First-principles data

| formula | case | method | remark | result |
|---|---|---|---|---|
| MgO | Ti–vacancy complex (Ti_Mg–V_O), charge 0, spin 1, about C4v symmetry, nucleus: Mg with 5 O at 2.09 to 2.12 Å, 2.9 Å from the atom with the most spin, mean of 4 alike | DD-PBE0 on HSE06 geometries | - | ²⁵Mg quadrupolar coupling constant CQ -0.99 MHz; site spin magnetisation (Voronoi-cell integration) 0.035 electrons |
| 4H-SiC | Mg–Mg complex (Mg_Si–Mg_Si), 4H polytype, charge 0, spin 2, on the hexagonal site of Si and the quasi-cubic site of Si, about C1 symmetry, nucleus: Mg with 4 C at 2.06 to 2.13 Å, part of the defect, 2.06 Å from the atom with the most spin | r2SCAN on HSE06 geometries | a state with opposed spins is lower; the ground state is unsure | ²⁵Mg quadrupolar coupling constant CQ -5.77 MHz; site spin magnetisation (Voronoi-cell integration) 0.124 electrons |
| θ-Al2O3 | Mg–vacancy complex (Mg_Al–V_O), charge 0, spin 1/2, on the O site with 3 Al at a mean 1.83 Å and the Al site with 6 O at a mean 1.93 Å, about C1 symmetry, nucleus: Mg with 5 O at 1.95 to 2.10 Å, part of the defect, 3.33 Å from the atom with the most spin | r2SCAN on HSE06 geometries | this charge is never the stable one | ²⁵Mg quadrupolar coupling constant CQ 13.2 MHz; site spin magnetisation (Voronoi-cell integration) 0.106 electrons |
| AlN | Li–Mg complex (Li_Al–Mg_Al), charge 0, spin 3/2, about Cs symmetry, nucleus: Mg with 4 N at 2.00 to 2.08 Å, part of the defect, 2.08 Å from the atom with the most spin | DFT-HSE06 | - | ²⁵Mg quadrupolar coupling constant CQ 11.6 MHz; quadrupolar asymmetry parameter ηQ 0.14; site spin magnetisation (Voronoi-cell integration) 0.015 electrons; integrated s spin density inside the atomic PAW sphere -0.001 electrons; net p-electron spin within the atom's projector augmented-wave sphere 0.004 electrons; d-projected spin magnetization within the atom's PAW sphere 0.004 electrons |